Simulation summary

crystal  symmetry  system  method  result
YRhBi2  P4/nmm  (100) surface, 6.8 Å film  r2SCAN  density of states within about 0.2 eV of the Fermi level 0.388 states/eV per atom
Fe4Pt2Pd2Ni  C2/m  (100) surface, 5.4 Å film  PBEsol  density of states within about 0.2 eV of the Fermi level 0.960 states/eV per atom; spin polarisation near the Fermi level -60.11 %; largest spin moment on one atom 3.104 μB
(10$\bar{1}$0) hexagonal Nb$_{2}$Co$_{3}$Ge surface  #194  12.6 Å film  PBEsol  density of states within about 0.2 eV of the Fermi level 1.196 states/eV per atom
(11$\bar{2}$0) trigonal La$_{3}$GeS$_{2}$ surface  #164  8.5 Å film  LDA  density of states within about 0.2 eV of the Fermi level 0.526 states/eV per atom